First-principles data

When the Ru(CH2CHCHCH2)(PhEt)/purge/H$_{2}$O/purge sequence for thermal Ru ALD on Ru(10$\bar{1}$5) (doses: 10 Pa for 2 s then 100 Pa for 10 s, with 5 s purges, PhEt: ethylbenzene) is calculated with a mean-field microkinetic model on RPBE//rev-vdW-DF2 (worse than guessing on published processes) (remark: this model missed its lab check; every site acts as a step edge in the model; the precursor already loosens a ligand as it lands; the model has no sink for the precursor's carbon, so any that stays limits growth; self-limited growth), the net Ru GPC at 300 °C is 14 atoms/nm².